[RPBE] InNdNi₄ (F-43m), (110) face: non-dissociative CO adsorption energy with the RPBE functional = -1.82 eV